Computed values

[rev-vdW-DF2] Si(110) slab with H atoms on the remaining surface sites, band of the bend of SiH bonded to three Si (2 modes per cell) at the reacting site after the step NH3(g) → NH2* + H* (at two bonded surface atoms (bare Si and bare Si)), simulation cell of 1.3 nm² (remark: not checked against measurements; the product may have lower forms): infrared intensity I_⊥ (per cell, field perpendicular to the surface plane) = 1.6 km/mol